At the r²SCAN+U level, triclinic O<sub>11</sub>V<sub>5</sub> (No. 2) shows a density of 3.52 g/cm³ and a decomposition energy (negative if stable) of 25 meV atom⁻¹.
According to DFT-r2SCAN, tetragonal B<sub>4</sub>C<sub>4</sub>GdSc (No. 83) has an atomic volume of 9.8 Å^3/atom.
At the DFT-r2SCAN level, ThTi2H6 (R-3m) shows an atomic volume of 9.0 Å^3/atom.
At the DFT-HSE06 level, inverse perovskite lithium strontium hydride (No. 221) shows a calculated VBM–CBM gap of 2.77 eV.
At the a learned potential, on a structure that the potential relaxed and DFT didn't level, rhombohedral Ba<sub>3</sub>Fe<sub>3</sub>O<sub>12</sub>Sc<sub>2</sub> (No. 146) shows a volume after relaxation with a machine-learning interatomic potential instead of DFT of 12.76 Å^3/atom, a formation energy from a machine-learning potential on its own relaxed structure without DFT relaxation of -2.607 eV/atom and a MLIP energy above competing phases (MLIP-relaxed structure, no DFT relaxation) of 87 meV atom⁻¹.
At the r²SCAN+rVV10 level, AcOF (R-3m) shows an atomic volume of 17.6 Å^3/atom.
According to DFT-r2SCAN, trigonal Ba<sub>3</sub>CaO<sub>9</sub>Ru<sub>2</sub> (No. 164) has a maximum local magnetic moment of 1.41 μ_B, a μ_0M_s of 0.00 T and an energy change from FM to the most stable non-FM ordering of -135 meV per magnetic atom.
According to DD-r²SCANH with spin-orbit coupling, rhombohedral Au<sub>3</sub>K<sub>3</sub>P<sub>2</sub> (No. 166) has a lowest direct band-to-band transition energy minus band gap in DD-r2SCANH of 0.00 eV.
According to DFT-r2SCAN, trigonal Gd<sub>5</sub>O<sub>9</sub>Rb<sub>3</sub> (No. 156) has an atomic volume of 17.0 Å^3/atom.
According to r²SCAN+U, rhombohedral manganese metastannate (No. 161) has a density of 6.23 g/cm³ and a decomposition energy (negative if stable) of 14 meV atom⁻¹.
According to r²SCAN+rVV10, tetragonal BaFMnSb (No. 129) has a current spin polarization along the optimal direction of 0.0 %, a max. AM spin splitting of 0.00 eV and an avg. altermagnetic splitting ΔE<sub>avg</sub> of 0.000 eV.
According to DFT-PBE, rhombohedral diyttrium triselenide (No. 166) has a calculated VBM–CBM gap of 1.94 eV.
At the a learned potential, harmonic, on a structure that the potential relaxed and DFT didn't level, BaMg2As2 (I4/mmm) (element: Ba) shows a lowest Γ-point optical phonon frequency from a machine-learned potential (negative if imaginary) of 62 cm⁻¹, an ω<sub>max</sub>(Γ) (MLIP, no LO-TO splitting) of 313 cm⁻¹, a lowest phonon frequency at cell-doubling wavevectors from a machine-learning potential (negative if imaginary) of 40 cm⁻¹, a largest imaginary phonon frequency from a machine-learning potential (given as negative, 0 if none) of 0 cm⁻¹, a highest phonon frequency from a machine-learned interatomic potential of 364 cm⁻¹ and a ⟨ω<sub>ph</sub>⟩ (ML potential) of 171 cm⁻¹.
At the r²SCAN+rVV10 level, Mn3C4Sb (C2/m) shows an atomic volume of 14.8 Å^3/atom.
At the DFT-HSE06 level, tetragonal CsRbSe (No. 87) shows a calculated minimum direct band gap of 2.53 eV.
According to Boltzmann equation in PET-MAD, on a structure that the potential relaxed and DFT didn't, rhombohedral O<sub>6</sub>Rh<sub>2</sub>SbTl (No. 148) (temperature: 300) has a mean LTC at 300 K (phonon Boltzmann equation, machine-learned force field) of 12.08 W/(m K), a MLIP-BTE lattice thermal conductivity κ<sub>L</sub> in the best-conducting direction at 300 K of 17.96 W/(m K), a lowest principal lattice thermal conductivity (LTC) at 300 K from a phonon BTE calculation with a machine learning potential (MLP) of 0.31 W/(m K), a MLIP-based Boltzmann-transport lattice thermal conductivity anisotropy (highest/lowest direction) at 300 K of 57.32, a directionally averaged lattice thermal conductivity κ<sub>L</sub> of the isotopically pure crystal at 300 K from the phonon BTE with an ML potential of 12.37 W/(m K) and a mean frequency-normalised phonon linewidth at 300 K from MLIP-based Boltzmann transport of 3.0 %.